Simulation summary

DFT (r2SCAN) run on GeTiO4 in Cmmm (remark: without LO-TO splitting) finished: maximum zone-center phonon frequency (no LO-TO splitting) = 826 cm-1
PET-OMat-S (machine-learned potential) run on Ag3CuBr4 in #215 finished: ΔEf = -0.44 eV per atom
DFT (r2SCAN) run on MoP in #187, (0001)-plane biaxial strain: +1.5%, cell clamped out of plane finished: in-plane ρ0 × λ (⊥ c) = 13.19 10⁻¹⁶ Ω m², (ρλ)_c = 9.383 10⁻¹⁶ Ω m², strain energy per atom = 9.611 meV per atom, ⟨σ∥⟩ (tension positive) = 6.823 GPa
DFT-PBEsol run on GaNi2Sb in #187 finished: average DOS within approximately ±0.2 eV of the Fermi level = 0.520 states/eV per atom, average vF = 6.431 10⁵ m/s, free-carrier plasma energy averaged over all directions = 6.689 eV, bare in-plane plasma frequency ωp,ab = 7.458 eV, Drude plasma energy ħω_p along the c axis = 4.795 eV, direction-averaged ρλ = 8.478 10⁻¹⁶ Ω m²
PBEsol+DMFT run on RePtMo2S8 in P-6m2 finished: theoretical band gap Eg = 0.00 eV
MACE-MPA-0 (machine-learned potential) run on La6Sb3SeS2 in C2/m finished: bulk modulus B = 60 GPa
DFT (LDA) run on IrBaAsO6 in #149 finished: mean atomic volume = 14.0 Å³ per atom
DFT-PBEsol run on Cd3BeMg2Te6 in #156 finished: Debye temperature from elastic wave velocities = 175.0 K